Calculated properties

[r²SCAN] Mg diffusion along the Σ9 (114)[1-10] symmetric tilt grain boundary in bcc Mo (remark: this method missed its lab check): diffusion barrier of the Mg_MoV_Mo pair along [1-10] = 2.44 eV, diffusion barrier of the Mg_MoV_Mo pair along [22-1] = 2.58 eV, magnesium interstitial or interstitialcy migration barrier in the [22-1] direction = 2.16 eV